DFT results

compound	space group	method	states at the Fermi level per eV per atom of its element (Pd 4d)	states at the Fermi level per eV per atom of its element (Ag 4d)	states at the Fermi level per eV per atom of its element (Bi 6s)	states at the Fermi level per eV per atom of its element (Bi 6p)
intermetallic Pd₁₂AgBi₃	P4/mmm, #123	r2SCAN	0.27	0.079	0.032	0.28